Simulation summary

[SCAN+rVV10] SnZrBa₄O₈ (Cmmm, orthorhombic) (remark: doubtful: it includes the strain energy of another functional's geometry): E_mix (ref. Ba₂ZrO₄ and Ba₂SnO₄, both I4/mmm) = -8.242 meV/atom